Calculated properties

crystal; space group; system; functional; remark; highest zone-center phonon frequency [cm⁻¹]
marcasite-type RuSb2; Pnnm; -1.5% biaxial strain in the (100) plane; DFT-PBEsol; without LO-TO splitting; 256